Calculated properties

When a surface Si atom (bonded to 4 Ti and Si, and to Ti of the adsorbate; level with the adsorbate-free surface's top heavy atom; one of 2 alike) beside intact adsorbed Ti(OiPr)4 on clean C54-TiSi$_{2}$(001) (coverage = 0.64/nm2) is calculated with r2SCAN ΔSCF on r2SCAN+rVV10 geometries (remark: its lab check passed, but had no case like this; the thin slab distorts; the surface is metastable, as it has a lower form), the core-level Si 2p3/2 binding energy (from the Fermi level, calibrated to one measured line) is 98.89 eV, the core-level Si 2p3/2 binding-energy shift (relative to the substrate's own line) is -0.08 eV, the initial-state part of the Si 2p3/2 shift (relative to the substrate's own line) is 0.03 eV and the final-state (screening) part of the Si 2p3/2 shift (relative to the substrate's own line) is -0.11 eV.
When the band of the bend of SH bonded to Ge (the higher in wavenumber of 2 such; one mode per cell) at the reacting site before the step S-H* + SiMe3(NMe2) → S-SiMe3* + HNMe2 on fully passivated Ge(100)-2×1 with one SH on each dimer atom along one side of the row and one H on each along the other (cell area 1.3 nm²) is calculated with DFT-PBEsol, the harmonic wavenumber is 713 cm-1.
We ran DFT-r2SCAN on an O atom (neighbours Ga at 1.96 Å (which has 4 O), Ga at 1.98 Å (5 O), Ga at 2.07 Å (6 O), In at 2.28 Å (5 O); 2.75 Å from the defect) at an O vacancy holding one H (charge 0; as H on metal; the missing O was bonded to 3 Ga; nearest metals Ga at 1.8 Å, Ga at 2.1 Å, Ga at 2.1 Å, In at 3.2 Å and Ga at 3.4 Å) in amorphous oxide of In and Ga in the atomic ratio 1:5 (remark: a learned potential made the glass; it may ionize in a larger cell; this form is never the stable one in HSE06) and found that its net s spin on the atom (in its PAW sphere) is 0.006 electrons and its net p spin on the atom (in its PAW sphere) is 0.034 electrons.
We ran HISS on oxygen interstitial near the heterointerface of an amorphous SiO$_{2}$ film on amorphous InGaZnO$_{4}$ (4.7 Å into amorphous InGaZnO$_{4}$ from interface 1, bonded to 1 Ga + 1 In + 1 O at charge +2 and to 2 Ga + 2 In at charge -2) (remark: one site in one model; includes a wider rearrangement of the stack; the defect moves or rebonds away from this site; not converged with the cell's size; the same calculation in HSE06 missed its lab check) and found that its effective correlation energy U (charge -1) is -1.45 eV.
When the point defect $\mathrm{Re_{Ga}}$ in InGaZnO$_{4}$ (P2/m, no. 10) (Ga and Zn ordered in rows, charge +1, spin 3/2, about C1 symmetry, nucleus: Ga with 4 O at 1.88 to 1.92 Å, 3.18 Å from the atom with the most spin) is calculated with PBEsol on HSE06 geometries (remark: the isotropic part lacks core polarization), the isotropic ⁶⁹Ga hyperfine coupling a is 78.3 MHz and the axial ⁶⁹Ga hyperfine coupling b (A∥ = a + 2b) is 1.82 MHz.
When an O atom (bonded to 1 In, 1 Ga and 2 Zn; 3.30 Å from the defect) at interstitial H (charge +1; as a hydroxyl; nearest metals Ga at 2.3 Å, In at 2.6 Å, In at 2.8 Å, Ga at 3.1 Å and In at 3.2 Å) in amorphous indium gallium zinc oxide with an atomic ratio of In:Ga:Zn = 2:1:1 is calculated with HSE06 on r2SCAN geometries (remark: such values missed their lab check; a learned potential made the glass; includes a lasting rearrangement of the glass; the sign means little, as η is near 1), the quadrupole coupling C_Q of ¹⁷O is -4.34 MHz.
When Al on Ga's site next to Ca on Ga's site in beta-Ga2O3 (C2/m) (charge +1, spin 1, on the Ga site with 6 O at a mean 2.00 Å and the Ga site with 6 O at a mean 2.00 Å, about C1 symmetry, nucleus: O with 2 Ga at 1.90 to 2.07 Å and 1 Ca at 2.31 Å, with the most spin) is calculated with r2SCAN on HSE06 geometries (remark: in a test radical the isotropic part was over 25% off the all-electron value), the isotropic ¹⁷O hyperfine coupling a is -46.0 MHz and the axial ¹⁷O hyperfine coupling b (A∥ = a + 2b) is -54.2 MHz.
When gaseous MnF3 (name: manganese trifluoride) is calculated with binary-encounter-Bethe (BEB) theory on G0W0 levels//ωB97X-D3(BJ) (remark: not checked against measurements), the total electron-impact ionization cross section at 200 eV is 6.49 Å², the total electron-impact ionization cross section at 500 eV is 4.43 Å² and the total electron-impact ionization cross section at 1000 eV is 2.87 Å².